First-principles data

formula, symmetry, system, method, cell volume per atom [Å³ per atom]
ordered Cu₂Sn₀.₅Si₀.₅S₃, Cm, -, PBEsol+D3, 18
BaMg2SeS2, Immm, +3% uniaxial strain along [001], DFT (r2SCAN), 25
In₄NP₂As, Pm, -, DFT (r2SCAN), 23
Au₂HgSnSSe₃, Cm, -, DFT (r2SCAN), 27